{"formula": "hexagonal SiO2", "sg": "#180", "case": "under uniaxial strain of +1% in the [0001] direction, other dimensions fixed", "xc": "non-SCC DFTB (tight binding)", "elastic strain energy [meV/atom]": 0.859, "uniaxial normal stress (compression negative) [GPa]": 2.107}
{"formula": "monoclinic MoW3GeSi7", "sg": "#6", "case": "-3% biaxial (010) strain at constant perpendicular cell length", "xc": "PET-OMat-S (machine-learned potential)", "elastic strain energy [meV/atom]": 47.63, "avg. in-plane stress (+ = tension) [GPa]": -19.92}
{"formula": "B1 InAs", "case": "(111) in-plane biaxial strain of +0.8%", "xc": "GFN1-xTB (tight binding)", "elastic strain energy [meV/atom]": -0.407, "avg. in-plane stress (+ = tension) [GPa]": -0.315}
{"formula": "LiFe6Ga4", "sg": "R-3m", "case": "-4.5% biaxial strain in the (0001) plane, other dimensions held", "xc": "PBEsol", "remark": "doubtful", "elastic strain energy [meV/atom]": 77.31}
{"formula": "tetragonal Ga2Pd2Sm", "sg": "#139", "case": "under uniaxial strain of -2.4% in the [100] direction, other dimensions fixed", "xc": "MACE-MPA-0 (machine-learned potential)", "elastic strain energy [meV/atom]": 3.403, "uniaxial normal stress (compression negative) [GPa]": -2.391}
{"formula": "tetragonal In4NP2Sb", "sg": "#115", "case": "shear strain of +6.75% between the [001] and [100] directions", "xc": "r2SCAN", "elastic strain energy [meV/atom]": 13.05, "shearing stress (τ) [GPa]": 2.499}
{"formula": "FeSi-type OsSi", "sg": "#198", "case": "+2% biaxial (111) strain at constant perpendicular cell length", "xc": "PBE", "elastic strain energy [meV/atom]": 16.85, "avg. in-plane stress (+ = tension) [GPa]": 9.421}
{"formula": "orthorhombic VTiO4", "sg": "#30", "case": "-3% uniaxial strain parallel to [001]", "xc": "PET-OMat-S (machine-learned potential)", "elastic strain energy [meV/atom]": 6.123, "uniaxial normal stress (compression negative) [GPa]": -6.409}